Simulation summary

Crystal & Space group & System & Theory & Volume [Å³/atom] \\
\hline
CaZn2WAs4 & I-42m & - & MACE-MPA-0 (machine-learned potential) & 26.3 \\
GaAlBi2 & I-42d & - & r²SCAN & 32.2 \\
ZnFeTi4 & P4/mmm & - & vdW-DF-C09 & 14.7 \\
Sn2RbCsO3 & R-3m & (10-10) in-plane biaxial strain of -0.8% & r2SCAN+D3(BJ) & 24.1 \\